Computed values

At the r2SCAN level, LuYIn2 in Fm-3m shows a mean atomic volume of 26 A^3/atom. According to PBE, RbPbF3 in Pm-3m (2 GPa) has a mean atomic volume of 22 A^3/atom. At the PET-OMat-S (machine-learned potential) level, CaWO3 in Pm-3m (6 GPa) shows a mean atomic volume of 13 A^3/atom. According to PBE+D3(BJ), ZrMoSe2Te2 in Pm has an E_f of -0.6 eV per atom. At the PBEsol level, MgAl2S2Se2 in I41md shows a mean atomic volume of 20 A^3/atom. At the PBEsol level, NiAl5 in R-3c shows a mean atomic volume of 15 A^3/atom. According to WC, ordered RuGe0.5Si0.5 in P4/mmm has a density of states within about 0.2 eV of the Fermi energy of 0.147 states/eV per atom. According to PBEsol, a two-dimensional crystal of HfS2 has a lattice parameter a of 3.597 Å, a mean NN distance of 2.533 Å, a thickness d from the bottommost to the topmost atom of 2.901 Å, a shortest Hf nearest-neighbour distance of 2.533 Å and a longest center-to-vertex distance in the Hf coordination polyhedron of 2.533 Å. At the PBE level, ordered Sn0.125Si0.375Ge0.5 in P-4m2 (ε_[001] = -1.6%, uniaxial) shows a lowest optical phonon frequency at Γ (imaginary shown as negative) of 54.56 cm⁻¹. According to PBE, In2O in Pn-3m (remark: without LO-TO splitting) has a highest-frequency Γ mode without LO–TO splitting of 259 cm⁻¹. At the r2SCAN level, BaFe2TiO6 in R3 (-1% uniaxial strain along [0001]) shows a mean transverse normal strain of 0.236 %. At the PBE+U level, BaAgMn2F7 in Imma shows an E_f of -3.0 eV per atom. According to LDA, B2NP in R3m ((11-20)-plane biaxial strain: +0.8%) has a mean atomic volume of 9 A^3/atom. At the PBEsol level, LiNbO3 in C2/m ((001)-plane biaxial strain: +0.5%) shows a lattice parameter a of 5.047 Å, a cell parameter along the b axis of 9.665 Å, a unit-cell edge length c of 5.040 Å, a volumetric mass density of 4.079 g/cm^3, a mean NN distance of 1.968 Å and a shortest O nearest-neighbour distance of 1.943 Å. Measurements on unstrained LiNbO3 (R3c) find a density of 4.65 g/cm³ (single crystal, 298 K). At the r2SCAN+D3(BJ)-ATM level, NbMoS4 in P-6m2 (remark: without LO-TO splitting) shows a highest-frequency Γ mode without LO–TO splitting of 452 cm⁻¹. According to PBE, Ni3Pd in Cmmm (at 16 GPa) has a mean atomic volume of 11 A^3/atom. According to PBEsol, Ba3SrSn4O12 in Pmm2 (ε_[100] = +2.4%, uniaxial) has a mean atomic volume of 14 A^3/atom. According to PBE, Pb2BiTaO6 in Pmm2 has a theoretical band gap Eg of 1.4 eV. According to RPBE, MnFe3 in C2/m (ε_[001] = +1.5%, uniaxial) has a density of states within about 0.4 eV of the Fermi energy of 1.099 states/eV per atom and a maximum site-projected spin moment of 2.083 Bohr magnetons. According to LDA, Ti5Al2C3 in R-3m (+3% biaxial strain in the (0001) plane) has a mean atomic volume of 13 A^3/atom. According to PBE, BeZnSeTe in P3m1 has an electron band mass of 0.20 mₑ. According to PBEsol, InGaNSb in P3m1 (-0.5% biaxial strain in the (0001) plane) has a strain perpendicular to the (0001) plane of 0.383 %. According to Stillinger-Weber (force field), HgZnTe2 in R3m (+1.2% biaxial strain in the (0001) plane) has a lowest optical phonon frequency at Γ (imaginary shown as negative) of 44.52 cm⁻¹. At the LDA level, PbSiS4 in P-4m2 (constrained to the GeSiS4 lattice) shows a C11 of 188.1 GPa, a C12 of 13.87 GPa, a C13 of 32.22 GPa, a C33 of 63.92 GPa and a C44 of 16.29 GPa.